First-principles data

harmonic transition-state theory on optB88-vdW//rev-vdW-DF2 predicts that the reaction Si2H6* → SiH3SiH2* + H* on Mo(110) precovered with 5.3 Cl per nm² (1.12 nm² cell) (remark: the same calculation in rev-vdW-DF2 missed its lab check on clean surfaces' barriers) has a log10 of the reaction probability per collision from the gas (300 °C, if the layer doesn't block it) of 0.0.
harmonic transition-state theory on RPBE//rev-vdW-DF2 gives the reaction Ru(EtCp)(dmpd)* → Ru(CH3C(CH)CHC(CH2)CH3)(EtCp)* + H* on Ru(0001) precovered with 0.6 dmpd per nm² (1.59 nm² cell, dmpd: 2,4-dimethylpentadienyl) (remark: any barrier to entering the layer is left out; may be too fast, as any rise to the separated fragments isn't counted) a log10 of the reaction probability per collision from the gas (300 °C, if the layer doesn't block it) of -29.0.
harmonic transition-state theory on RPBE//rev-vdW-DF2 gives CH$_3$CHCH$_2$* → CH$_2$CHCH$_2$* + H* on Rh(111) precovered with 4.0 CH$_3$C/nm² (1.01 nm² surface supercell) (remark: any barrier to entering the layer is left out) a log10 of the reaction probability per collision from the gas (300 °C, if the layer doesn't block it) of -10.3.
harmonic transition-state theory on r2SCAN+rVV10//rev-vdW-DF2 predicts that the reaction Ir(acac)3* → Ir(CH3C(O)CC(CH3)O)(acac)2* + H* on Ir(111) precovered with 1.9 acac per nm² (1.61 nm² cell, acac: acetylacetonate) (remark: the same calculation in rev-vdW-DF2 missed its lab check on clean surfaces' barriers; the barrier may be too high, as the path starts above the reactants' lowest state; any barrier to entering the layer is left out; may be too fast, as any rise to the separated fragments isn't counted) has a log10 of the reaction probability per collision from the gas (300 °C, if the layer doesn't block it) of -0.9.
harmonic transition-state theory on optB88-vdW//rev-vdW-DF2 gives the reaction AlH2(acac)* → AlH(acac)* + H* on Al-terminated θ-CuAl2(001) (acac: acetylacetonate) (remark: the same calculation in rev-vdW-DF2 missed its lab check on barriers) a log10 of the reaction probability per collision from the gas (300 °C) of 0.0.